Simulation summary

a mean-field microkinetic model on RPBE//rev-vdW-DF2 (worse than guessing on published processes) gives thermal ALD of TiSi2 on Si-terminated C54-TiSi2(111) from Ti(CH3CH(CH3)O)4, then SiCl4, then H2 (doses: 10 Pa for 2 s then 100 Pa for 10 s then 100 Pa for 10 s, with 5 s purges) (remark: this model missed its lab check; the model has no sink for the precursor's carbon, so any that stays limits growth; saturation is unsure, as dense layers rebuild the surface; no growth of TiSi2; that may be false, as this functional puts deposition too far uphill) a net areal density of Si atoms added per cycle at 100 °C of 0.00 atoms/nm², a net areal density of Ti atoms added per cycle at 100 °C of 0.00 atoms/nm², a net areal density of Si atoms added per cycle at 200 °C of 0.00 atoms/nm², a net areal density of Ti atoms added per cycle at 200 °C of 0.00 atoms/nm², a net areal density of Si atoms added per cycle at 300 °C of 0.00 atoms/nm² and a net areal density of Ti atoms added per cycle at 300 °C of 0.00 atoms/nm².

a mean-field microkinetic model on rev-vdW-DF2 (worse than guessing on published processes) predicts that thermal ALD growth of TaSi2 on silicon-terminated TaSi2(10-12) from cyclopentadienyltantalum tetracarbonyl followed by Si3H8 (doses: 10 Pa for 2 s then 100 Pa for 10 s, with 5 s purges) (remark: this model missed its lab check; the model has no sink for the precursor's carbon, so any that stays limits growth; saturation is unsure, as dense layers rebuild the surface; no growth of TaSi2, with solid SiC favoured; that may be false, as this functional puts deposition too far uphill) has a net areal density of Si atoms added per cycle at 400 °C of 0.00 atoms/nm² and a net areal density of Ta atoms added per cycle at 400 °C of 0.00 atoms/nm².

a mean-field microkinetic model on rev-vdW-DF2 (worse than guessing on published processes) predicts that thermal ALD of WSi2 on Si-terminated tetragonal WSi2(112) from WBr5, then SiCl4, then H2 (doses: 10 Pa for 2 s then 100 Pa for 10 s then 100 Pa for 10 s, with 5 s purges) (remark: this model missed its lab check; growth from the precursor alone may be false; some by-products' volatility is assumed; saturation is unsure, as dense layers rebuild the surface; by-products leave only because the model's crowding weakens their binding; self-limited growth, off the film's composition) has a net areal density of Si atoms added per cycle at 300 °C of 0.00 atoms/nm² and a net areal density of W atoms added per cycle at 300 °C of 0.55 atoms/nm².